Computed values

tantalum trialuminide (I4/mmm) (D0₂₂-type, [1-11] shear on (110), only the resolved shear stress nonzero) was studied in DFT-r2SCAN (remark: past the first instability in r2SCAN), where its E_strain at shear strain γ = 21% equals 186.9 meV/atom and its E_strain at shear strain γ = 24.5% equals 236.2 meV/atom.